Crystal & Space group & Case & Functional & Remark & Result \\
\hline
surface step CHCHCHCHC* + O* → CCHCHCHC* + OH* on the (111) face of rhodium & - & - & r2SCAN+rVV10//rev-vdW-DF2 & not checked against measurements; the slab's lower magnetic state isn't used & ΔEr (each adsorbed species calculated separately) -0.02 eV \\
the gas-phase dissociative electron attachment e⁻ + PtF3 → PtF2 + F⁻ & - & - & PBE0-D3(BJ)//ωB97X-D3(BJ) & not checked against measurements & thermochemical onset at 0 K -0.96 eV \\
rutile tin(IV) oxide & P4_2/mnm, tetragonal & nearest-neighbor Al_{Sn}–V_{O} pair, lowest formation energy configuration for each q & DFT-HSE06 & the supercell may bias an open shell's anisotropy; its two charges lie on unlike sites or axes; not checked against measurements & thermodynamic transition level ε(+2/+1) relative to the valence band maximum at a hydrostatic volumetric strain of -1.5% 0.053 eV; thermodynamic transition level ε(+2/+1) relative to the valence band maximum at a hydrostatic volumetric strain of +1.5% 0.113 eV; thermodynamic transition level ε(+2/+1) relative to the valence band maximum under -2% biaxial strain in the (001) plane 0.051 eV; thermodynamic transition level ε(+2/+1) relative to the valence band maximum under +2% biaxial strain in the (001) plane 0.152 eV; defect level E(+2/+1) − Ev in the most stable orientation, uniaxially stressed along [100] to -1% strain 0.083 eV; defect level E(+2/+1) − Ev in the most stable orientation, uniaxially stressed along [100] to +1% strain 0.091 eV \\
CO substituting for N in freestanding monolayer h-BN & - & - & r2SCAN+rVV10 & such values missed their lab check & (+1/0) donor level above the valence band -0.26 eV; ε(+1/0) vs. vacuum -6.30 eV; (0/-1) acceptor level above the valence band 2.74 eV; ε(0/-1) vs. vacuum -3.30 eV \\
extra S atom at an in-layer interstitial site of free-standing ML 2H-MoS2 at 2% compressive biaxial strain & - & - & r2SCAN+rVV10 & the same atoms are lower as another defect; not checked against measurements & E_form of the neutral defect relative to bulk α-S 7.34 eV; formation energy of the neutral defect under Mo-rich conditions 8.70 eV; formation energy of the neutral defect under S-rich conditions 7.34 eV \\
Fe(OH)⁺ formation via neutral loss of OH from Fe(OH)2⁺ in the gas phase & - & - & ωB97M-V//ωB97X-D3(BJ) & not checked against measurements & 0 K dissociation energy 2.93 eV \\
aqueous oxidation of the Ge-Ge bond of GeH3-GeH3 (a cluster model of germanium) by HO2⁻ & - & oxidation in a single elementary step, 1 molar etchant, 3 more waters included explicitly & ωB97M-V/C-PCM//B3LYP-D4 & this method missed its lab check; probably too high, as this functional overestimates saddles with a long O-O bond & Gibbs energy of the transition state relative to the separated reactants (2 Ge-O bonds form, Ge-Ge breaks, O-O breaks and H transfer, 25 °C) 114.0 kJ/mol \\
a-ZrO2/a-Al2O3 interface with a nearby oxygen vacancy & - & 5.2 Å from interface 2 in a-Al2O3, coordinated by 3 Al & TASK & one site in one model; a metastable level in HSE06; the same calculation in HSE06 missed its lab check & ε(+1/0) − E_VBM, a-ZrO2 3.01 eV \\
amorphous HfO2 surface with an OH density of 6.7 nm⁻² & - & reaction O-H* + SiMe2(NMe2)2 → O-SiMe2(NMe2)* + HNMe2 (SiMe2(NMe2)2 = bis(dimethylamino)dimethylsilane), lateral cell area 1.19 nm², under 10 Pa of gas & transition-state theory on HSE06-D3(BJ)//r2SCAN+rVV10 & r2SCAN+rVV10 missed its lab check on sticking probabilities; one patch of a glass that a learned potential made & Arrhenius activation energy for reaction from the adsorbed state (250 °C) 0.78 eV; common logarithm of the forward reaction rate coefficient (per second, from the adsorbed state) at 250 °C 3.4; lg(k_rev/s⁻¹), T = 250 °C 2.2; log10 of the reaction probability per surface collision at 250 °C -4.7 \\
otherwise H-covered Si(110) & - & band of the symmetric Ge-H stretch of GeH3 bonded to Ge (one mode per cell) at the reacting site before the step GeH3* → GeH* + H2(g) (at two bonded surface atoms (Ge-GeH3 and Ge-H)), 1.3 nm² cell & DFT-PBEsol & - & mean length of the bonds involved in the stretch 1.539 Å \\
the asymmetric 48.2° grain boundary (5 -7 1)/(-1 -1 1) (Σ15) in CsCl-type RuAl & - & - & r2SCAN + Landauer transport & this method missed its lab check on pure metals' clean boundaries; a form of nearly equal energy has another resistance & specific resistance (resistance × area) 1.45 fΩ m²; 1 − T̄ for electrons incident from the (5 -7 1) grain (T̄ = mean transmission probability) 66.2 %; 1 − T̄ for electrons incident from the (-1 -1 1) grain (T̄ = mean transmission probability) 67.0 %; G/A (Landauer) 0.4589 ×10¹⁵ S/m² \\
sinoite (disilicon dinitride oxide) & - & Fe_{Si} center, lowest formation energy configuration for each q & DFT-r2SCAN & the supercell may bias an open shell's anisotropy; not checked against measurements & lowest eigenvalue of the elastic dipole tensor in charge state 0 (positive for lattice expansion) 0.5 eV; intermediate principal elastic dipole component, charge 0 (sign convention: positive = expansive) 5.2 eV; maximum eigenvalue of the elastic dipole tensor Pij for q = 0 (positive = expansive) 6.7 eV \\